Sn₂HgCd₃Si₂P₈ [No. 5] / PBEsol / energy relative to the composition-weighted average of Hg₂SnSiP₄ and Cd₂SnSiP₄ in their Ama2 forms 0.578 meV/atom